DFT results

formula & space group & theory & result \\
\hline
C6Br2F4 & P21/c & r²SCAN+rVV10 & mean Bader charge on carbon atoms 0.44 e; mean Bader charge on bromine atoms 0.05 e; mean Bader charge on fluorine atoms -0.68 e \\
Ta2Nb4Mo & P-1 & DFT (r2SCAN) & mean atoms-in-molecules (AIM) basin volume for Ta 18.2 Å3; mean atoms-in-molecules (AIM) basin volume for Nb 17.1 Å3; mean atoms-in-molecules (AIM) basin volume for Mo 18.7 Å3 \\
LiHf2VF11 & C2/m & hybrid DFT (HSE06) & size of the largest magnetic moment inside any vanadium atomic sphere 2.27 Bohr magnetons \\
Mo2CuGa5 & P-4m2 & DFT (r2SCAN) & electric field gradient Vzz at Mo -9.31 ×10²¹ V/m²; molybdenum electric field gradient (EFG) asymmetry parameter 0.24; magnitude of CQ(Mo) 4.96 MHz; highest ν_NQR(Mo) 1.47 MHz; electric field gradient Vzz at Cu -2.90 ×10²¹ V/m²; copper electric field gradient (EFG) asymmetry parameter 0.00 \\
NiPdCuGa & F-43m & DFT (r2SCAN) & 400–700 nm absorption cross section per volume of a sphere in water in the small-particle limit 23 μm²/μm³; 700–1350 nm absorption cross section per volume of a sphere in water in the small-particle limit 6.3 μm²/μm³ \\
C14 ReBe2 & - & DFT (r2SCAN) & R at λ = 450 nm 51 %; R at λ = 550 nm 62 %; R at λ = 633 nm 60 %; R at λ = 650 nm 60 % \\
V12Fe3Ni & Pmmm & DFT (r2SCAN) & electric field gradient Vzz at Ni -0.45 ×10²¹ V/m²; nickel electric field gradient (EFG) asymmetry parameter 0.54; magnitude of CQ(Ni) 1.75 MHz; highest ν_NQR(Ni) 0.917 MHz \\
RbNa3Ag2As2 & Pm & r²SCAN + spin-orbit coupling & valence-band spin splitting 0.00 meV; valence-band linear Rashba/Dresselhaus spin-splitting coefficient 0.16 eV Å; magnitude of the conduction-band spin splitting 0.00 meV; k-linear conduction-band spin-splitting coefficient 0.21 eV Å \\
SrLaAuO3 & Cmcm & hybrid DFT (HSE06) & theoretical electronic band gap 3.36 eV \\
Cs9ScO4 & I4/mcm & r²SCAN+rVV10 & magnitude of CQ(O) 1.59 MHz; highest ν_NQR(O) 0.468 MHz \\
Sr2Mn2CmO7 & I4mm & r²SCAN+U & Fermi-level DOS including spin-orbit effects 0.08 per eV per atom \\
C22H16N2O2 & P-1 & r²SCAN+rVV10 & formation energy per atom -0.13 eV atom⁻¹ \\
La2Ce2C2Br5 & C2/m & r²SCAN+rVV10 & magnetic moment per atom 0.00 μB/atom \\
Na3Ag2Br5 & I4/mmm & r²SCAN+rVV10 shifted to the HSE06 gap & static refractive index n(0) 1.91; high-frequency dielectric constant 3.63; n(589 nm) 1.96; birefringence in the long-wavelength limit 0.012; birefringence at a wavelength of 589 nm 0.016; constringence 25 \\
HfZrC & P3m1 & DFT (r2SCAN) & mean atoms-in-molecules (AIM) basin volume for Hf 19.3 Å3; mean atoms-in-molecules (AIM) basin volume for Zr 17.2 Å3; mean atoms-in-molecules (AIM) basin volume for C 14.4 Å3 \\
Mn6NiRh & P4/mmm & DFT (r2SCAN) & single-crystal elastic constant C11 171 GPa; single-crystal elastic constant C12 81.2 GPa; single-crystal elastic constant C13 90.7 GPa; single-crystal elastic constant C33 168 GPa; single-crystal elastic constant C44 108 GPa; single-crystal elastic constant C66 115 GPa \\